Computed values

r2SCAN molecular dynamics gives the recoil ejection of ZnCl from the surface of initially bare wurtzite ZnO(10-10), then modified (O replaced by 2 Cl: 0.7 per nm²) (kick along the outward normal to the group ZnCl as a whole with ligands that it shared with its neighbours, which has 2 Zn-O, 1 Zn-Cl and 1 Cl-Zn bonds to the surface and whose Zn lies 1.71 Å below the highest atom, 1.34 nm² cell at 0 K) (remark: not checked against measurements) an estimated kinetic energy of outward center-of-mass motion of escaped ZnCl2 for a recoil of 8.061 eV of 0.74 eV and an estimated kinetic energy of outward center-of-mass motion of escaped ZnCl2 for a recoil of 8.623 eV of 1.08 eV.